With MVS, we obtain for HfSeH₂ (Pmn2₁, orthorhombic) a calculated smallest direct gap of 0.672 eV.